[HSE] zinc-blende GaP in F-43m, vacancy of P, charge +2, spin 1/2, about C3v symmetry, nucleus: P with 4 Ga at 2.31 to 2.39 Å, 2.31 Å from the atom with the most spin, mean of 3 alike (remark: this charge is never the stable one; the isotropic part lacks core polarization): ³¹P A-tensor principal component of least magnitude = -2.40 MHz, intermediate-magnitude principal value of the ³¹P hyperfine tensor = -3.89 MHz, largest-magnitude eigenvalue of A(³¹P) = 11.5 MHz